Simulation summary

| crystal | space group | system | theory | remark | result |
|---|---|---|---|---|---|
| Mg_W substitutional defect in amorphous WSi₂ | - | avg. over sites | r2SCAN meta-GGA | a learned potential made the glass | Bader charge of Mg 1.61 e; Bader volume of Mg 5.1 Å³; magnetic moment of Mg 0 μB; distance from Mg to its nearest atom 2.58 Å |
| 4H-SiC | P63mc | Cl on C's site next to Mg on Si's site, 4H polytype, charge -1, on the C site with 4 Si at 1.88 to 1.90 Å and the Si site with 4 C at 1.88 to 1.89 Å, atom: Mg with 3 C at 2.02 to 2.03 Å and 1 Cl at 2.30 Å, part of the defect | r2SCAN meta-GGA | - | Bader charge of Mg (ground state) 1.56 e |
| wurtzite ZnO | P63mc | Ag on Zn's site next to Mg on Zn's site, charge -1, atom: Mg with 4 O at 1.91 to 1.96 Å, part of the defect | r2SCAN meta-GGA | - | Bader charge of Mg (ground state) 1.66 e |
| GaAs | - | As-Mg pair (AsGa–MgGa), charge -1, atom: Mg with 4 As at 2.53 to 2.55 Å, part of the defect | r2SCAN meta-GGA | - | Bader charge of Mg (ground state) 1.53 e |
| Mg atom inserted into amorphous Nb₂O₅ | - | q = +2, mean over supercells | r2SCAN meta-GGA | a learned potential made the glass | Bader charge of Mg (at the transition state of migration) 1.77 e; net spin moment (at the transition state of migration) 0.0 μB; distance from Mg to its nearest atom (at the transition state of migration) 1.94 Å; strain energy of the glass (at the transition state of migration) 1.92 eV |
| MgO | - | Li-Ti pair (LiMg–TiMg), charge state +1 | r2SCAN meta-GGA | - | Bader charge of Mg (mean over 3 atoms 3.8 Å from the defect's centre) 1.67 e; Bader charge of Mg (mean over 2 atoms 4.0 Å from the defect's centre) 1.67 e; Bader charge of Mg (one atom 4.3 Å from the defect's centre) 1.67 e |